Calculated properties

We ran DD-PBE0 on HSE06 geometries on Ge_{Y}-O_{i} in C-type Y2O3 (charge 0, spin 1/2, on the Y site with 6 O at a mean 2.28 Å, about C1 symmetry, nucleus: Y with 7 O at 2.17 to 3.03 Å, 2.17 Å from the atom with the most spin) (remark: this charge is never the stable one) and found that its Voronoi spin population of the atom is -0.010 electrons.
When Al_{Si}-Hf_{Si} in beta-Si3N4 (space group No. 176) (charge 0, spin 1/2, about Cs symmetry, nucleus: Si with 4 N at 1.73 to 1.75 Å, 3.26 Å from the atom with the most spin, mean of 2 alike) is calculated with DD-PBE0 on HSE06 geometries (remark: the isotropic part lacks core polarization), the A_iso(²⁹Si) is 4.42 MHz and the ²⁹Si anisotropic hyperfine parameter b (with A∥ = a + 2b) is -0.49 MHz.
When the band of the rock of CH3 bonded to C (the 2nd highest in wavenumber of 3 such; 2 modes per cell) at the reacting site before the step O-H* + O-SiH2(NHtBu)* → (O)2SiH2* + tBuNH2 (earlier: SiH2(NHtBu)2 binds at O-H and loses NHtBu as tBuNH2) on amorphous InGaZnO4 with 6.9 OH per nm² (1.2 nm² cell) is calculated with r2SCAN+rVV10 (remark: such values missed their lab check in r2SCAN+rVV10; one small patch, and a learned potential made the glass), the ω_harm (intensity-weighted mean) is 1057 cm-1 and the harmonic frequency with H replaced by D is 834 cm-1.
We ran r2SCAN on a Zn atom (bonded to 4 O; 3.71 Å from the defect) at an O vacancy (charge 0; the missing O was bonded to 1 In and 2 Zn; nearest metals Zn at 1.7 Å, In at 1.8 Å, Zn at 2.4 Å, In at 3.5 Å and In at 3.5 Å) in indium zinc oxide (amorphous, 2 In per 1 Zn) (remark: such values missed their lab check; a learned potential made the glass; includes a lasting rearrangement of the glass) and found that its ⁶⁷Zn quadrupolar coupling constant C_Q is 14.9 MHz and its quadrupolar asymmetry parameter η_Q is 0.87.
We ran r2SCAN on wurtzite CdS (P63mc) with Cl on 6.25% of the S sites (1.2×10²¹ cm⁻³) (periodic array of neutral dopants, at the undoped r2SCAN+rVV10 lattice, no spin-orbit coupling) (remark: not checked against measurements) and found that its impurity potential seen by electrons 0.85 eV from E_C at a crystal momentum transfer of 0.47 Å⁻¹ (rms matrix element × V_cell) is 62 eV Å³.
We ran a mean-field microkinetic model on optB88-vdW//rev-vdW-DF2 (worse than guessing on published processes) on thermal ALD of ScSi on Sc/Si-terminated ScSi(010) (axes c < a < b) from Sc(MeCp)3, then SiCl4, then H2 (doses: 10 Pa for 2 s then 100 Pa for 10 s then 100 Pa for 10 s, with 5 s purges) (remark: this model missed its lab check; the model has no silicide that is richer in Si; growth from the precursor alone may be false; the precursor already loosens a ligand as it lands; the model has no sink for the precursor's carbon, so any that stays limits growth; some by-products' volatility is assumed; saturation is unsure, as dense layers rebuild the surface; no growth of ScSi, with solid Sc4C3 favoured; that may be false, as this functional puts deposition too far uphill) and found that its net Sc deposition per ALD cycle at 300 °C is 0.12 atoms/nm².
We ran rev-vdW-DF2 on r2SCAN+rVV10 geometries on one Ar atom in HfAl2O5 with an amorphous structure (at one cell's lowest site, centred 0.74 Å from the nearest atom of the undisturbed glass, closest contact Ar to O 2.59 Å) (remark: not checked against measurements; a learned potential made the glass; bonds of the glass change; counted from a lower form of the glass) and found that its dissolution energy (referenced to the free gas, negative if favorable) is 2.06 eV.
We ran harmonic transition-state theory on rev-vdW-DF2 on the surface reaction CH3CH2OH(ads) → CH3CHOH(ads) + H(ads) on Ir(111) precovered with 1.9 ethylcyclopentadienyl groups per nm² (1.61 nm² cell) (remark: this method missed its lab check on clean surfaces' barriers) and found that its log10(k_f/s⁻¹) at 200 °C is 6.3, its log10(k_f/s⁻¹) at 300 °C is 7.3, its log10(k_f/s⁻¹) at 400 °C is 8.1 and its log10 of the site-normalized backward rate constant in s⁻¹ at unit coverages, 300 °C is 7.8.
We ran binary-encounter-Bethe (BEB) theory on G0W0 levels//ωB97X-D3(BJ) on gaseous CF2=C=CF2 (name: tetrafluoroallene) (remark: not checked against measurements) and found that its total electron-impact ionization cross section at 12 eV is 0.119 Å², its total electron-impact ionization cross section at 15 eV is 0.577 Å², its total electron-impact ionization cross section at 20 eV is 1.69 Å², its total electron-impact ionization cross section at 30 eV is 4.48 Å², its total electron-impact ionization cross section at 50 eV is 7.62 Å² and its total electron-impact ionization cross section at 70 eV is 8.92 Å².
When the reaction SiCl4 → SiCl3* + Cl* (dissociative adsorption) on clean (111) surface of Cu (0.88 nm² cell) is calculated with RPBE//r2SCAN+rVV10 (remark: r2SCAN+rVV10 missed its lab check on barriers), the activation barrier relative to the adsorbed state is 1.37 eV, the E_TS relative to separated reactants is 1.72 eV, the activation energy for the back reaction is 1.40 eV and the overall energy barrier (largest rise from any state to a later one) is 1.72 eV.
When a Zn atom (bonded to 4 O at 1.89 to 2.22 Å) in amorphous Ga-Zn oxide (Ga:Zn = 1:1) (defect-free, quenched sample 7) is calculated with HSE06 on r2SCAN geometries (remark: such values missed their lab check; a learned potential made the glass), the ⁶⁷Zn quadrupolar coupling constant C_Q is 46.0 MHz.
We ran HSE06 on r2SCAN+rVV10 geometries on a single PtS2 sheet placed on a single polar sheet of CuGaP2Se6 (√3×√3 on 1×1 cells, rotated by 30°, the polar layer strained to fit, the polar layer's dipole away from PtS2, which lies on its side without the Cu) (remark: not checked against measurements; the polarity is only the starting one, as the polar layer doesn't keep both) and found that its VBO (PtS2 − polar layer) is -1.162 eV, its valence band edge E_v of PtS2 referenced to the vacuum level beneath the polar layer is -6.653 eV, its E_CBM(PtS2) − E_CBM(polar layer) is -0.191 eV and its PtS2 CB edge vs. vacuum below the polar layer is -4.093 eV.
We ran HSE06 on r2SCAN geometries on Cu_i at the 30° Cd-core Shockley partial in CdTe (space group No. 216) (Burgers vector 1/6⟨112⟩, line along ⟨110⟩, glide plane (111), core structure: glide set, unreconstructed, one defect per 18.5 Å of line) (remark: not checked against measurements) and found that its ground-state charge of the core-segregated defect with E_F at the middle of the band gap is 1 e and its equilibrium charge state q in the bulk for E_F = E_VBM + E_g/2 is 1 e.
When Pd_{Ga} in GaN (neutral, 3 unpaired electrons) is calculated with HSE06, the smallest eigenvalue of the on-site force-constant matrix of Pd is 11.9 eV/Å², the on-site IFC of Pd (intermediate axis) is 11.9 eV/Å² and the maximum principal value of the onsite force-constant tensor Φ_ii of the palladium atom is 12.0 eV/Å².
When O_{N}-O_{N} in AlN (charge +1, spin 1/2, about Cs symmetry, nucleus: Al with 4 N at 1.88 to 1.90 Å, 3.12 Å from the atom with the most spin) is calculated with HSE06 (remark: this charge is never the stable one), the quadrupole coupling constant C_Q(²⁷Al) is 1.54 MHz, the electric field gradient asymmetry parameter is 0.31, the Voronoi spin population of the atom is 0.010 electrons, the local s-channel spin population (PAW-sphere projection) is 0.003 electrons, the net p-electron spin within the atom's projector augmented-wave sphere is 0.003 electrons and the d-projected spin magnetization within the atom's PAW sphere is 0.001 electrons.
When Cu(dmap) adsorbed on Al-terminated θ-CuAl2(001) precovered with 10.9 O per nm² (1.83 nm² cell, dmap: 1-dimethylamino-2-propoxide) is calculated with rev-vdW-DF2 (remark: the surface itself rearranges; the layer rearranges into a lower form than its reference), the longest C-N bond length in the adsorbate is 1.49 Å.